Calculated properties

Ti2Zn5Al (Pbam) / DFT-r2SCAN / formation enthalpy -0.29 eV per atom
Ba4AuI2Br (P2/m, No. 10) / r²SCAN+rVV10 / mean Ba Bader volume 31.6 Å^3 / mean Au Bader volume 50.8 Å^3 / mean I Bader volume 52.9 Å^3 / mean Br Bader volume 40.3 Å^3
La2RhZn (P2/m) / DFT-r2SCAN / absorptive part of the interband relative permittivity at 0.5 eV 38 / absorptive part of the interband relative permittivity at 0.75 eV 34 / absorptive part of the interband relative permittivity at 1 eV 36 / absorptive part of the interband relative permittivity at 1.25 eV 30 / absorptive part of the interband relative permittivity at 1.5 eV 26 / absorptive part of the interband relative permittivity at 2 eV 21
Gd5Lu3O12 (I212121, No. 24) / r²SCAN shifted to the HSE06 gap / direct absorption onset at α = 1 μm⁻¹ 5.12 eV / theoretical E_onset − Eg 0.08 eV / direct absorption onset at α = 10 μm⁻¹ 6.02 eV / direct optical absorption coefficient α at λ = 589 nm 0.00 per μm / ideal solar conversion efficiency of a 0.5 micron thick PV cell without phonon-assisted absorption 0.0 %
YSc3S4 (Cmmm, No. 65) / DFT-r2SCAN / formation enthalpy -2.13 eV per atom
Mg6Ag2Ga (Immm, No. 71) / DFT-r2SCAN / colour parameter L* 93 / redness (a*) -1 / color parameter b* 0.00 / C* 1
TiPt5Si (P4/mmm, No. 123) / DFT-r2SCAN / small-sphere absorption in water over the 400–700 nm range 6.8 μm²/μm³ / small-sphere absorption in water over the 700–1350 nm range 2.2 μm²/μm³
C15H10N2O (P-1, No. 2) / r²SCAN+rVV10 / C 2p electron count per atom (filled states) 2.7 / DOS-weighted average of E − E_VBM over occupied C 2p states -4.49 eV / H 1s electron count per atom (filled states) 0.7 / DOS-weighted average of E − E_VBM over occupied H 1s states -5.21 eV / O 2p electron count per atom (filled states) 4.1 / DOS-weighted average of E − E_VBM over occupied O 2p states -4.24 eV